{"formula": "RhIr3O8", "sg": "P2/m", "xc": "MACE-MPA-0 (machine-learned potential)", "cell volume per atom [Å3/atom]": 11}